YCuO3 (space group Pbcm) by r²SCAN → hole mass (harmonic mean over directions) 1.244 m_e, median energy of the optical transitions 3.139 eV
LaAuO<sub>2</sub> (space group Pnnm), +1.5% biaxial strain parallel to (010) by mBJ (remark: doubtful) → hole mass (harmonic mean over directions) 1.321 m_e
NaScTi2O6 (space group R3) by r²SCAN (remark: doubtful) → hole mass (harmonic mean over directions) 2.610 m_e
lithium potassium molybdate (KLiMoO<sub>4</sub>) (space group I-4) by r²SCAN (remark: doubtful) → hole mass (harmonic mean over directions) 5.433 m_e
B-tantalum pentoxide (space group C2/c), under uniaxial strain of -4.5% in the [100] direction, other dimensions fixed by HSE06 (remark: doubtful) → hole mass (harmonic mean over directions) 3.664 m_e
C<sub>20</sub>H<sub>28</sub>I<sub>2</sub>O<sub>4</sub> (space group P2<sub>1</sub>/c) by PBEsol+D3(BJ) (remark: doubtful) → hole mass (harmonic mean over directions) 3.584 m_e
Li<sub>2</sub>MgF<sub>4</sub> (space group Cmmm) by AM05 (remark: doubtful) → hole mass (harmonic mean over directions) 3.746 m_e
LaYO3 (space group P-6m2) by r²SCAN → hole mass (harmonic mean over directions) 1.635 m_e
K2Ti4O9 (space group C2/m), at 4 GPa by r²SCAN → hole mass (harmonic mean over directions) 5.056 m_e
calcium carbide (CaC<sub>2</sub>) (space group I4/mmm), biaxially strained by -3.6% in the (110) plane, cell otherwise fixed by PBEsol → hole mass (harmonic mean over directions) 1.726 m_e, energy relative to the unstrained cell 28.93 meV/atom, mean in-plane stress, positive in tension -9.083 GPa
cadmium tin phosphide chalcopyrite, strained +5.4% in shear between [110] and [001] by rSCAN → hole mass (harmonic mean over directions) 0.158 m_e
RbCrSe<sub>2</sub>O<sub>8</sub> (space group P-3), keeping the RbCrS<sub>2</sub>O<sub>8</sub> lattice by r²SCAN (remark: doubtful) → hole mass (harmonic mean over directions) 8.490 m_e
C<sub>12</sub>H<sub>6</sub>N<sub>2</sub>O<sub>2</sub>S<sub>2</sub> (space group P2<sub>1</sub>/c), under 6 GPa pressure by rSCAN → hole mass (harmonic mean over directions) 1.578 m_e
Si<sub>2</sub>CN<sub>4</sub> (space group Aea2), under uniaxial strain of +1% in the [010] direction, other dimensions fixed by WC (remark: doubtful) → hole mass (harmonic mean over directions) 2.132 m_e
Cd<sub>5</sub>HgS<sub>3</sub>Te<sub>3</sub> (space group Cm), -1.6% biaxial strain parallel to (001) by r²SCAN → hole mass (harmonic mean over directions) 0.237 m_e, energy relative to the unstrained cell 3.329 meV/atom, mean in-plane stress, positive in tension -1.024 GPa
Al<sub>3</sub>AuO<sub>6</sub> (space group P-1), under 2 GPa pressure by SCAN+rVV10 → hole mass (harmonic mean over directions) 2.082 m_e
Ca<sub>2</sub>ZnO<sub>3</sub> (space group Immm) by r2SCAN+D3(BJ) (remark: doubtful) → hole mass (harmonic mean over directions) 1.376 m_e
C<sub>30</sub>H<sub>18</sub> (space group C2/c), under 8 GPa pressure by non-SCC DFTB+LJ (tight binding) → hole mass (harmonic mean over directions) 2.451 m_e
SnPbMg<sub>2</sub>Se<sub>2</sub>Te<sub>2</sub> (space group P3m1), -2% biaxial strain parallel to (0001) by r²SCAN → hole mass (harmonic mean over directions) 0.508 m_e, median energy of the optical transitions 4.097 eV, energy relative to the unstrained cell 6.159 meV/atom, mean in-plane stress, positive in tension -1.561 GPa
PbHg<sub>4</sub>SeTe<sub>4</sub> (space group Imm2) by r2SCAN+rVV10 → hole mass (harmonic mean over directions) 2.358 m_e
LiHTe (space group Pmc21), +2.25% biaxial strain in the (100) plane by PBEsol → hole mass (harmonic mean over directions) 0.556 m_e, energy relative to the unstrained cell 1.462 meV/atom, mean in-plane stress, positive in tension 0.511 GPa
yttrium disulfide (YS<sub>2</sub>) (space group P2<sub>1</sub>/c) by r2SCAN+SOC (remark: doubtful) → hole mass (harmonic mean over directions) 0.286 m_e
CsNaBi2Ti4O12 (space group Amm2) by PBEsol (remark: doubtful) → hole mass (harmonic mean over directions) 1.497 m_e
alpha-SnS (space group Pnma), +0.8% biaxial strain in the (001) plane by r²SCAN → hole mass (harmonic mean over directions) 0.522 m_e, energy relative to the unstrained cell 0.353 meV/atom, mean in-plane stress, positive in tension 0.289 GPa; vs expt.: unstrained SnS (orthorhombic, Pnma): hole mass 0.95 m_e (density-of-states)
Bi<sub>2</sub>SSe<sub>2</sub> (space group C2/m), under 0.5 GPa pressure by r2SCAN+D3(BJ) → hole mass (harmonic mean over directions) 0.708 m_e
BaBiSe<sub>2</sub>F (space group P4/nmm) by PBEsol (remark: doubtful: two programs disagree under PBEsol) → hole mass (harmonic mean over directions) 0.304 m_e
LiHg<sub>2</sub>InSe<sub>2</sub>S<sub>2</sub> (space group P-4), -1% biaxial strain parallel to (001) by mBEEF → hole mass (harmonic mean over directions) 0.377 m_e
LiSb<sub>3</sub>O<sub>4</sub>Br<sub>2</sub> (space group Amm2) by r2SCAN+D4 → hole mass (harmonic mean over directions) 0.833 m_e
disodium cyanamide (Na<sub>2</sub>CN<sub>2</sub>) (space group C2/m), +2% biaxial strain parallel to (001) by PBEsol → hole mass (harmonic mean over directions) 2.861 m_e, energy relative to the unstrained cell 2.217 meV/atom, mean in-plane stress, positive in tension 1.407 GPa
LaClAt<sub>2</sub> (space group R3m), +3% biaxial strain parallel to (0001) by r2SCAN+D3(BJ) → hole mass (harmonic mean over directions) 0.533 m_e, energy relative to the unstrained cell 15.95 meV/atom, mean in-plane stress, positive in tension 2.096 GPa
C18H12N4 (space group P-1), at 1.5 GPa by LDA (remark: doubtful) → hole mass (harmonic mean over directions) 0.628 m_e
C<sub>5</sub>H<sub>8</sub>N<sub>4</sub>O<sub>4</sub> (space group Cc), under 4 GPa pressure by r2SCAN+D3(BJ) → hole mass (harmonic mean over directions) 2.550 m_e